SiGeO4 in I41md by PBEsol => formation energy -2.2 eV per atom
tetragonal Cd2CuGaTe4 in I-42m, no. 121 by SevenNet-0 (machine-learned potential) => formation energy -0.4 eV per atom
monoclinic Cr5Mo in C2/m, no. 12 by r2SCAN => formation energy 0.3 eV per atom
CaZn3Se3Te in R3m by r2SCAN => formation energy -1.0 eV per atom
PtGe2 in Fm-3m by HSE06 => formation energy -0.4 eV per atom
orthorhombic AgSn5 in Cmmm, no. 65 by PBEsol => formation energy 0.0 eV per atom
hexagonal As2PdTi6 in P-62m, no. 189 by PET-OMat-S (machine-learned potential) => formation energy -0.6 eV per atom
tetragonal CN2Ti4 in I4/mmm, no. 139 by rev-vdW-DF2 => formation energy -1.5 eV per atom
tetragonal Cs2Li2SeTe in P4mm, no. 99 by SevenNet-0 (machine-learned potential) => formation energy -1.1 eV per atom
pyrite-type MgSe2 by PBEsol => formation energy -0.8 eV per atom
rhombohedral Al2CaZn in R-3m, no. 166 by r²SCAN-L => formation energy -0.2 eV per atom
rhombohedral Ge3N8Si3 in R-3m, no. 166 by WC (remark: doubtful: it includes the strain energy of another functional's geometry) => formation energy -0.6 eV per atom